Computed values

Calculations on rhombohedral Sr2BN2I (R-3m, no. 166) with revTPSS (remark: doubtful) yield a reciprocal of the direction-averaged inverse hole effective mass of 3.512 m_e.
Calculations on cubic SrCaAuSb (F-43m, no. 216) with LDA yield a reciprocal of the direction-averaged inverse hole effective mass of 0.084 m_e.
With PBEsol, we obtain for monoclinic InSeO3F (P21/m, no. 11) a reciprocal of the direction-averaged inverse hole effective mass of 1.335 m_e.
Calculations on monoclinic ordered Al1.5Ga0.5S2Se (Cm, no. 8) with LAK yield a reciprocal of the direction-averaged inverse hole effective mass of 1.977 m_e.
Calculations on trigonal CsIrO2 (P-3m1, no. 164) with AK13 (remark: doubtful) yield a reciprocal of the direction-averaged inverse hole effective mass of 1.647 m_e.
With TASK, we obtain for orthorhombic BaZnPt2O6 (Amm2, no. 38) a reciprocal of the direction-averaged inverse hole effective mass of 3.729 m_e.
With PBEsol, we obtain for monoclinic Cs2Rb2Li2BiSb (Pm, no. 6) (remark: doubtful) a reciprocal of the direction-averaged inverse hole effective mass of 1.738 m_e.
Calculations on cubic Ca3SbCl3 (Pm-3m, no. 221) with WC yield a reciprocal of the direction-averaged inverse hole effective mass of 0.342 m_e.